[r²SCAN] Cs2H2SSe [No. 6]: mean distance d_avg of the 10 nearest atoms from the Cs site = 3.613 Å